DFT results

Task: estimate the r²SCAN+rVV10 result for a shorted capacitor of polar (Pca21) Hf0.5Zr0.5O2 (001) between Mo(110) electrodes (8 cation planes thick, ordered alloy, at -1% biaxial strain, bcc Mo strained to fit the film, abrupt single-domain model, polarization counted from cubic fluorite) (remark: not checked against measurements).
Answer: out-of-plane E-field in the film (negative if depolarizing) -0.1 MV/cm